First-principles data

We ran PET-OMAD-S (machine-learned potential) on MgHg4STe4 (space group I-4m2) and found that its bulk modulus is 42 GPa.